When the band of the skeletal bend at CH bonded to two C and O (mixed with the rock of CH3 bonded to C; skeletal bend at Hf bonded to two Cl and three O; 2 modes per cell) at the reacting site after the step O-HfCl3* + iPrOH → O-HfCl2(OiPr)* + HCl (earlier: HfCl4 binds at O-H and loses Cl as HCl) on α-cristobalite SiO$_2$(101) surface with 4.9 single silanol groups per nm² (simulation cell of 1.6 nm²) is calculated with r²SCAN+rVV10 (remark: not checked against measurements; the product may have lower forms), the infrared intensity per cell for polarization perpendicular to the surface is 14 km/mol.